Simulation summary

NdCN₂F (Cmcm)
functional: SevenNet-0 (machine-learned potential)
formation energy: -1.69 eV per atom

BaCuTeO₆ (P3̄1m)
functional: MS-PBEl
remark: doubtful: it includes the strain energy of another functional's geometry
formation energy: -1.02 eV per atom

Hg₃Zn₄S₅Se₂ (R3m)
functional: DFT (PBEsol)
formation energy: -0.48 eV per atom

Cr₂SnC (R3m)
functional: DFT-LDA
remark: doubtful: it includes the strain energy of another functional's geometry
formation energy: 0.18 eV per atom

GeSn₁₀C₃ (R3m)
functional: r2SCAN+rVV10
remark: doubtful: it includes the strain energy of another functional's geometry
formation energy: 0.59 eV per atom

MgCoNi₃O₈ (R3̄m)
functional: DFT (PBEsol)
formation energy: -1.15 eV per atom

MoPdNi2Ge2 (P4mm)
functional: DFT (PBEsol)
formation energy: -0.29 eV per atom

V₂MoS₂Se₄ (P3m1)
functional: rVV10
formation energy: -0.72 eV per atom

LaSn₂TaO₆ (R3̄)
functional: r2SCAN meta-GGA
formation energy: -2.50 eV per atom

Al₈P₅Bi₃ (Amm2)
functional: DFT (PBEsol)
formation energy: -0.23 eV per atom

TiIrCoPt (F4̄3m)
functional: DFT-LDA
formation energy: -0.24 eV per atom

Rb₂SnSb₂ (Ibam)
functional: DFT (PBEsol)
formation energy: -0.34 eV per atom

Ag₄SnTe₄ (I4̄2m)
functional: vdW-DF-C09
remark: doubtful: it includes the strain energy of another functional's geometry
formation energy: 0.16 eV per atom

HoNi₉Si₂ (I4₁/amd)
functional: DFT (PBE)
formation energy: -0.49 eV per atom

CoNi₂Ga (P4/mmm)
functional: DFT (PBEsol)
formation energy: -0.22 eV per atom

Y₂CoGa₈ (P4/mmm)
functional: DFT (PBEsol)
formation energy: -0.54 eV per atom

InAl₄P₂As₃ (I4̄m2)
functional: vdW-DF3-opt2
formation energy: -0.50 eV per atom

BaMgAu₂Zn (C2)
functional: r2SCAN meta-GGA
formation energy: -0.60 eV per atom

SnTiMoS₆ (P3m1)
functional: r2SCAN+rVV10
formation energy: -0.93 eV per atom

ordered Cd₀.₇₅Zn₀.₂₅Te (C2/m)
functional: PET-OMAD-S (machine-learned potential)
formation energy: -0.23 eV per atom

NiAgAs (F-43m)
functional: mBEEF
formation energy: 0.04 eV per atom

Ga₄Al₃As₇ (R3)
functional: r2SCAN meta-GGA
formation energy: -0.53 eV per atom

Re₂GaC (P6₃/mmc)
functional: rev-vdW-DF2
remark: doubtful: it includes the strain energy of another functional's geometry
formation energy: 0.33 eV per atom

Cd₂Gd (Fd3̄m)
functional: SevenNet-0 (machine-learned potential)
formation energy: -0.28 eV per atom

Ca₂GeO₄ (P2₁/c)
functional: SevenNet-0 (machine-learned potential)
formation energy: -2.58 eV per atom

Y₂GeO₅ (C2/c)
functional: r2SCAN meta-GGA
formation energy: -3.23 eV per atom

Cr₄Fe₂PtNi₃ (P4mm)
functional: r2SCAN meta-GGA
remark: doubtful: it relaxed to a cell whose proportions differ from the given one's by over 8%
formation energy: 0.22 eV per atom

Sb4Se2S3 (C2/c)
functional: DFT-LDA
formation energy: -0.14 eV per atom

LuSeO₃F (P1̄)
functional: SevenNet-l3i5+D3(BJ) (machine-learned potential)
remark: doubtful
formation energy: -2.48 eV per atom

Al₅N₃As₂ (I4/mmm)
functional: HSE06 hybrid DFT
remark: doubtful: it includes the strain energy of another functional's geometry
formation energy: -0.28 eV per atom

Pb₄AsSbBr₂ (P2/m)
functional: PET-OMat-S (machine-learned potential)
formation energy: -0.42 eV per atom

Ti2CoCu (P4/mmm)
functional: r2SCAN+rVV10
remark: doubtful
formation energy: -0.24 eV per atom